Calculated properties

orthorhombic MnFe2CoB2 in Cmm2, #35
functional: GGA-PBE
average DOS within approximately ±0.4 eV of the Fermi level: 0.877 states/eV per atom
spin polarization near E_F: -2.98 %
largest single-site spin moment (m_max): 1.583 Bohr magnetons

tetragonal Ga2AlSb3 in I-4m2, #119
functional: PET-OMAD-S (machine-learned potential)
average volume per atom: 28.7 Å³ per atom

WN in P63mc, +1.5% biaxial strain in the (0001) plane
functional: optB88-vdW
calculated band gap: 0.00 eV

hexagonal LaY in P-6m2, #187, +1.2% biaxial strain parallel to (0001)
functional: PET-OMAD-S (machine-learned potential)
average volume per atom: 33.2 Å³ per atom

alpha-cristobalite GeO2
functional: SevenNet-l3i5 (machine-learned potential)
formation energy: -1.61 eV per atom
expt.: GeO2 (phase not stated): formation enthalpy -551 kJ/mol, or -1.9 eV/atom (298 K)

HfTi3O8 in I4/mmm
functional: GGA-PBE
formation energy: -2.87 eV per atom

tetragonal Ni3Cd2Ga in P4/mmm, #123
functional: GGA-PBEsol
average DOS within approximately ±0.2 eV of the Fermi level: 0.502 states/eV per atom

monoclinic W2MoGeSi5 in Cm, #8, +1% biaxial strain parallel to (100)
functional: r²SCAN
average DOS within approximately ±0.2 eV of the Fermi level: 0.079 states/eV per atom
elastic strain energy: 4.527 meV per atom
⟨σ_∥⟩ (tension positive): 5.304 GPa

cubic Ba2AlTaO6 in Fm-3m, #225
functional: GGA-PBE
electron effective mass m*: 0.90 m_0

hexagonal Na2AgSn in P63/mmc, #194, +2.25% uniaxial deformation along [0001]
functional: PBE+D3(BJ)
average DOS within approximately ±0.2 eV of the Fermi level: 0.530 states/eV per atom
elastic strain energy: 1.539 meV per atom
axial stress under uniaxial loading (tensile positive): 0.721 GPa

orthorhombic ordered Zr0.5Ti0.5O2 in Cmmm, #65, +3% uniaxial deformation along [001]
functional: MACE-MPA-0 (machine-learned potential)
average volume per atom: 12.1 Å³ per atom

orthorhombic RuOS in Cmmm, #65
functional: GGA-PBE
average volume per atom: 13.8 Å³ per atom

trigonal Zn3In2O6 in P3m1, #156
functional: SevenNet-l3i5+D3(BJ) (machine-learned potential)
average volume per atom: 13.1 Å³ per atom

hexagonal AlSi3 in P-6m2, #187
functional: LDA
calculated band gap: 0.00 eV

Mg4PbP2Sb2 in P4/mmm
functional: r²SCAN
formation energy: -0.31 eV per atom

hexagonal Pr2NiAs2 in P63/mmc, #194
functional: GGA-PBE
formation energy: -1.20 eV per atom